Calculated properties

crystal  symmetry  case  functional  remark  result
HfO₂ (polar orthorhombic, No. 29) doped with Lu and Nb on 3.12% and 3.12% of the cation sites respectively  -  fully relaxed, single Hf₃₀LuNbO₆₄ SQS  r2SCAN  not checked against measurements  bulk modulus (Voigt–Reuss–Hill average) 217 GPa; arithmetic mean of the Voigt and Reuss shear moduli 116 GPa
monoclinic InGaZnO₄  P2/m  F–Li complex (F_O–Li_Zn), Ga and Zn ordered in rows, charge +1, spin 1/2, on the O site with 3 In and 1 Zn at a mean 2.12 Å, about Cs symmetry, nucleus: Ga with 5 O at 1.85 to 2.09 Å, 1.97 Å from the atom with the most spin, mean of 2 alike  PBEsol on HSE06 geometries  the isotropic part lacks core polarization  ⁶⁹Ga isotropic hyperfine coupling -49.2 MHz; ⁶⁹Ga anisotropic hyperfine parameter b (A∥ = a + 2b) -0.70 MHz
an adlayer of atomic C on Si/Ti-terminated Ti5Si3(0001)  -  1.44 nm² cell  RPBE//rev-vdW-DF2  not checked against measurements; the surface itself rearranges; lies above a mixture of thinner and denser layers in rev-vdW-DF2; its magnetic state may differ from rev-vdW-DF2's; the program warned about an electronic state  average formation energy per adsorbed species at 12.5 per square nanometre, relative to CH₄ and H₂ in the gas phase 1.74 eV
N(CH3)3 adsorbed on Al/Sc-terminated Al3Sc(111)  -  -  detailed balance with unit sticking on r²SCAN+rVV10//rev-vdW-DF2  the same calculation in rev-vdW-DF2 missed its lab check on binding energies  log10 k_des(200 °C) in s⁻¹ 5.8; log10 k_des(300 °C) in s⁻¹ 7.6; log10 k_des(400 °C) in s⁻¹ 8.8
amorphous In-Ga-Zn oxide (In:Ga:Zn = 5:1:3)  -  O atom (bonded to 2 In and 2 Zn; 2.88 Å from the defect) at an O vacancy holding one H (charge -1; as H on metal; the missing O was bonded to 1 Ga and 2 Zn; nearest metals In at 1.6 Å, In at 1.8 Å, Zn at 1.9 Å, Zn at 3.5 Å and In at 3.6 Å)  LAK on r²SCAN geometries  such values missed their lab check; a learned potential made the glass; it may ionize in a larger cell; metals trap two of the electrons, and in HSE06 such forms are almost never as stable as charge +1  ¹⁷O C_Q 1.80 MHz
Si₃N₄  -  primary N recoil, β-Si₃N₄, 182-atom supercell, T = 0 K, single 46.9 eV recoil event, site not on a 3-fold axis, coordinated by 3 Si, initial velocity ≈3° from directly toward one bonded atom, 3° from the vector to a bonded atom and 90° from [0001], Si lying 1.7 Å along and 0.1 Å off the recoil line  r²SCAN molecular dynamics  -  potential energy increase ΔU with respect to the ideal lattice after 293.87 fs 18.55 eV
tetragonal Ta₂Be  I4/mcm  no grain boundaries, completely diffuse surface scattering, orientation average  r²SCAN + a Boltzmann size-effect model  not checked against measurements; its bulk resistivity comes from a calculation that missed its lab check  resistivity of a 5 nm wide square wire at 295 K 56.3 μΩ cm; resistivity of a 10 nm wide square wire at 295 K 43.4 μΩ cm; resistivity of a 20 nm wide square wire at 295 K 37.2 μΩ cm; resistivity of a 50 nm wide square wire at 295 K 33.7 μΩ cm
gaseous SiOBr⁺  -  cation of: bromooxosilicon  ωB97M-V//ωB97X-D3(BJ)  -  spin multiplicity of the lowest electronic state 1
the reaction MoO2Cl2* → MoO2Cl* + Cl* on Mo(110) precovered with 23.2 B per nm²  -  1.12 nm² cell  RPBE//rev-vdW-DF2  -  activation energy from the adsorbed reactant 0.69 eV; transition-state energy relative to the gas-phase reactant 0.22 eV; E_TS(covered) − E_TS(clean), both relative to the gas phase 2.61 eV
SiOCH, modeled as methylated amorphous SiO₂ with 2.8 Si-CH₃ and 1.4 OH per nm²  -  reaction C3H9Si* + H2 → C3H10Si + H* at a full inhibitor layer of hexamethyldisilazane (bound by SiMe3(NHSiMe3) + H* → SiC3H9* + SiC3H11N; 0.7 per nm²), supercell area 1.45 nm², p_gas = 10 Pa  transition-state theory on rev-vdW-DF2//r²SCAN+rVV10  r2SCAN+rVV10 missed its lab check on layers' densities and losses; one patch of a glass that a learned potential made; the slab may have a lower form  Arrhenius activation energy E_a with the adsorbed state as initial state, T = 250 °C 2.54 eV; log10 of the first-order rate constant for reaction of the adsorbed species, in s⁻¹, at 250 °C -14.0; log10 of the back-reaction rate constant in s⁻¹ at 250 °C -2.6; activation energy from the local Arrhenius slope for gaseous product desorption at 250 °C 0.34 eV; lg(k_des/s⁻¹) for gaseous product desorption, T = 250 °C 12.4; log10 γ (γ = reaction probability per collision) at 250 °C -27.0
the gas-phase oxygen transfer CuCl + N2O → CuOCl + N2  -  -  transition-state theory with Eckart tunneling on PW6B95-D3(BJ)//ωB97X-D3(BJ)  the same calculation in ωB97M-V missed its lab check on rates; spin-contaminated; needs a change of spin, so may be far slower  log10 of the HPL rate coefficient (cm³ molecule⁻¹ s⁻¹) on the singlet PES at 100 °C -25.9; log10 of the HPL rate coefficient (cm³ molecule⁻¹ s⁻¹) on the singlet PES at 200 °C -23.0; log10 of the HPL rate coefficient (cm³ molecule⁻¹ s⁻¹) on the singlet PES at 300 °C -21.0; log10 of the HPL rate coefficient (cm³ molecule⁻¹ s⁻¹) on the singlet PES at 400 °C -19.6
an isolated pair of neutral Se and Hf atoms  -  lowest electronic state found, the interaction energy over the bare nuclei's repulsion  scalar-relativistic r²SCAN  not checked against measurements; lacks spin-orbit coupling, which matters here  interatomic screening function at 1 Å separation 0.00542; interatomic screening function at 1.1 Å separation 0.00379; interatomic screening function at 1.2 Å separation 0.00265; interatomic screening function at 1.3 Å separation 0.00186; interatomic screening function at 1.4 Å separation 0.00127; interatomic screening function at 1.5 Å separation 0.000811
gaseous CoF(CO)  -  name: carbonylfluorocobalt  ωB97M-V//ωB97X-D3(BJ)  not checked against measurements; the double hybrid and the other functionals disagree; spin-contaminated  vertical electron affinity EA_v 1.20 eV; vertical detachment energy (VDE) of the anion 1.69 eV
MgF₂(110) slab  -  reaction MgH* + F* + SiH4(g) → MgH2* + SiH3F(g) at a top Mg atom (originally bonded to 5 F), cell area 1.58 nm²  HSE06-D3(BJ)//r²SCAN+rVV10  not checked against measurements; a state may be metastable  ligand-uptake reaction energy 1.38 eV
Re  P63/mmc  Zn on Re's site at the I2 stacking fault on (0001)  r2SCAN  this method missed its lab check; the reference site may not be converged  change in fault energy per 1% of sites, estimated for a dilute random solid solution 10.3 mJ/m²
amorphous Al₂O₃ with 7.2×10¹⁴ OH/cm²  -  reaction MoCl5 → MoCl4* + Cl* at a full inhibitor layer of ethanol (bound by EtOH + OH* → C2H5O* + H2O; 5.4 per nm²), less one molecule per cell,, supercell area 1.11 nm², p_gas = 10 Pa  transition-state theory on optB88-vdW//r²SCAN+rVV10  not checked against measurements; from a constrained structure, not a true saddle; one patch of a glass that a learned potential made; the slab has a lower form; the true top may be higher; with estimated vibrations  log10 of the first-order rate constant for reaction of the adsorbed species, in s⁻¹, at 400 °C -2.8
gaseous MoCl2(PMe3)  -  name: dichloro(trimethylphosphine)molybdenum  ωB97X-D3(BJ)  -  min. Mo-Cl distance (centre to ligand) 2.354 Å; longest center-to-ligand Mo–Cl distance 2.367 Å; d(Mo–P) 2.415 Å; Cl–Mo–Cl angle 167 °; smallest Cl–Mo–P valence angle 91 °; maximum Cl-Mo-P angle 102 °
monoclinic CuAl  C2/m  migration of a lattice Cu atom into a neighboring V_Cu site, jump distance 2.62 Å, (Δx, Δy, Δz) = (0.13, -0.5, -0.01) fractional, start: Cu on 4i, d_NN(Cu-Al) = 2.38 Å, end: Cu on 4i, d_NN(Cu-Al) = 2.49 Å, lattice angle β = 125°  PBEsol  not checked against measurements  migration barrier 1.32 eV; backward hop barrier 1.19 eV
3-monolayer WS₂ film with AbA–BcB–CaC stacking order  -  sites labeled bottom to top, uppercase for anions and lowercase for cations  LDA  not checked against measurements  vdW gap d_vdW between layers 1 and 2 from the bottom (atomic plane to atomic plane) 2.937 Å; vdW gap d_vdW between layers 2 and 3 from the bottom (atomic plane to atomic plane) 2.937 Å
gas-phase reaction WF6 + Si(O)(OSiH3)2 → W(OSiF(OSiH3)2)F5  -  second reactant: a molecular model of a silanone, which is an Si=O; surface modeled: silica  ωB97X-D3(BJ)  -  S(products) − S(reactants) at 298 K and 1 bar -164.3 J/(mol K); change in zero-point energy on reaction 7.4 kJ/mol
ferroelectric LiTaO3  R3c  Ru on Li's site  HSE06  -  E_ZPL (electron capture, initial charge +3) 3.01 eV; Franck-Condon shift d_FC for capture of an electron by a center of charge +3 0.98 eV; average phonon energy ⟨ħω⟩ for electron trapping at a defect of charge +3 76 meV; lower limit of the Huang-Rhys parameter for electron capture at q = +3 12.8; classical activation energy for non-radiative electron capture by a centre of charge +3 1.04 eV; emission maximum assuming radiative electron capture by a center of charge +3 2.03 eV
isolated neutral Al–Ti diatomic system  -  lowest electronic state found, relative to the separated-atom limit  scalar-relativistic ωB97M-V  not checked against measurements  interatomic potential at 0.15 Å 10033.8 eV; interatomic potential at 0.2 Å 5739.3 eV; interatomic potential at 0.25 Å 3618.5 eV; interatomic potential at 0.3 Å 2472.8 eV; interatomic potential at 0.35 Å 1731.2 eV; interatomic potential at 0.4 Å 1211.1 eV
Si–Cl bond cleavage by F⁻ in Si(SiH₃)₃–Cl (a cluster model of halogen-etched silicon) in aqueous solution  -  extra explicit waters: 2, etchant: 1 M, mechanism: associative  DLPNO-CCSD(T)/CBS//B3LYP-D4 plus ωB97M-V/SMD solvation  this method missed its lab check  Gibbs energy change ΔG for forming the prereaction complex from the separated reactants at 25 °C 33.2 kJ/mol; ΔG(INT) vs. separated reactants (adduct, 25 °C) -33.9 kJ/mol; Gibbs free energy change from the separated reactants to the product complex at 25 °C -47.6 kJ/mol
an adlayer of SiCl on Ni/Si-terminated NiSi(111)  -  1.16 nm² cell  r²SCAN+rVV10//rev-vdW-DF2  not checked against measurements; the surface itself rearranges; at best metastable in rev-vdW-DF2  coverage-dependent average formation energy per adsorbate, θ = 11.2 nm⁻², relative to SiH₄, HCl and H₂ in the gas phase -0.76 eV
cluster of 2 Fe atoms on Si(111) terminated by a single H on each top Si atom  -  lowest-energy configuration found, surface reaction allowed  r²SCAN+rVV10  it reacts with the surface, and a lower structure may well be missing  shortest Fe-Fe bond length in the cluster 2.32 Å; shortest bond length to surface H 1.66 Å; cluster net spin magnetic moment from Hirshfeld analysis 4.2 Bohr magnetons; cluster adhesion energy referenced to the unrelaxed gas-phase cluster in its supported shape (positive means bound) 3.60 eV
amorphous indium gallium zinc oxide with an atomic ratio of In:Ga:Zn = 1:4:1  -  O atom (bonded to 1 In, 2 Ga and 1 Zn; 2.69 Å from the defect) at interstitial H (charge -1; as H on metal; nearest metals Ga at 1.6 Å, Ga at 2.5 Å, In at 2.7 Å, Ga at 2.9 Å and Ga at 3.4 Å)  r2SCAN  such values missed their lab check; a learned potential made the glass; usually not the lowest form at this charge  ¹⁷O C_Q 5.12 MHz; EFG asymmetry parameter η 0.10
O_i at the 52.2° Σ75 (3 4̄ 0)/(2 1̄1 10) asymmetric GB in RuAl (CsCl type)  -  number 2 of 127 candidate sites, most stable first, ranked by a machine-learned force field, solute areal density 0.75 nm⁻²  r2SCAN  not checked against measurements; it moved off that site as it relaxed  E_seg (vs. most stable site in bulk RuAl, negative = bound) -1.89 eV
reaction Ir(acac)3* → Ir(CH3C(O)CC(CH3)O)(acac)2* + H* on Ir(111) precovered with 1.2 acac per nm²  -  1.61 nm² cell, acac: acetylacetonate  r²SCAN+rVV10//rev-vdW-DF2  the same calculation in rev-vdW-DF2 missed its lab check on clean surfaces' barriers  activation energy from the adsorbed reactant 0.30 eV; E_TS(covered) − E_TS(clean), both relative to the gas phase 0.32 eV
Cu₂O(100) with bridging OH at an areal density of 5.6/nm², standing in for copper's native oxide  -  reaction Hacac → acac* + H* (by O-H scission; Hacac = acetylacetone (enol)), supercell area of 1.43 nm²  rev-vdW-DF2//r²SCAN+rVV10  not checked against measurements  adsorbed-product state energy with respect to the isolated reactants (with annealing of the surface) -0.71 eV
β-ZrF₄ (1̄11) surface  -  reaction Zr(CH3)* + 3 F* → Zr vacancy + ZrF3(CH3)(g) at a top Zr atom (originally bonded to 6 F), cell area 1.80 nm²  rev-vdW-DF2//r²SCAN+rVV10  not checked against measurements  desorption energy of the volatile etch product 1.89 eV
antipolar orthorhombic Pbca Hf₀.₅Zr₀.₅O₂ with an yttrium cation fraction of 6.25% and a compensating oxygen-vacancy concentration of 1.56% of O sites  -  lattice-matched to the polar phase's (111) plane under 0% biaxial strain, own minimum-energy orientation, cation disorder from a single Hf₁₅Zr₁₅Y₂O₆₃ SQS  PBEsol  not checked against measurements  computed band gap (counting any defect levels) 3.5 eV
a-Ga-Zn-O (cation ratio Ga:Zn = 1:5)  -  Zn atom (bonded to 4 O at 1.88 to 2.23 Å), no defects, quench #2  LAK on r²SCAN geometries  such values missed their lab check; a learned potential made the glass  QCC C_Q for Zn-67 -30.8 MHz